Calculated properties

Task: estimate the SCAN result for rock-salt YS (Fm-3m).
Answer: mean density of states in a window of roughly ±0.4 eV centred on EF 0.453 states/eV per atom

Task: estimate the optPBE-vdW result for Sn substituting for Al (next to 6 Al, 2 Cu and 4 Mo) in Mo4NiCuAl10 (Pmmm) (1 in 20) (remark: doubtful: it includes the strain energy of another functional's geometry).
Answer: energy of substitution 1.01 eV

Q: What does HSE12s give for KZnSb (P-6m2)?
A: The calculated widest gap in the density of states around EF is 1.184 eV and the calculated ε(lowest unoccupied) − ε(highest occupied) is 1.184 eV.

Q: What does r2SCAN give for a neutral P vacancy in CsRbAuP (P21/m) (32-atom cell, from the pure elements)?
A: The defect formation energy is 2.96 eV.